Calculated properties

1. low-density a-InGaZnO₄ (ρ = 5.53 g/cm³), In atom (neighbours O at 2.06, 2.08, 2.08 and 2.09 Å; nearest metal In at 3.16 Å; 2.26 Å from the defect) at an O vacancy (charge +2; the missing O was bonded to 1 In, 1 Ga and 1 Zn; nearest metals Ga at 2.0 Å, Zn at 2.1 Å, In at 2.3 Å, Ga at 2.6 Å and Ga at 3.3 Å): HSE06 on r2SCAN geometries (remark: such values missed their lab check, which had only other elements; a learned potential made the glass; includes a lasting rearrangement of the glass) ¹¹⁵In nuclear quadrupole coupling constant (C_Q) 320 MHz, η_Q 0.32